SevenNet-0 (machine-learned potential) run on Ti2TaPd3SiGe2 [Pm] finished: G_VRH = 29.55 GPa, Young's modulus E in the Hill approximation = 83.15 GPa, highest Γ-point phonon frequency of the simulation cell = 339.2 cm⁻¹, E_mix (ref. Ti2TaPd3Ge3 and Ti2TaPd3Si3, both Amm2) = 2.376 meV/atom, isotropic Poisson ratio (VRH) = 0.407, vL (polycrystal) = 4.569 km s⁻¹
PBEsol run on rutile magnesium fluoride [No. 136], point defect Ag(Mg), under -2.4% of biaxial strain in the (001) plane, 1 in 8 finished: substitution energy E_sub = 8.13 eV
LDA run on Ga4PN3 [No. 215], point defect Se(N), 1 in 12 (remark: doubtful) finished: substitution energy E_sub = 0.55 eV
PBE+D3(BJ) run on TaWMo2Se8 [No. 25], point defect W(Mo)^0 (site 1 of 2), 24-atom cell, from the pure elements finished: formation energy = 0.37 eV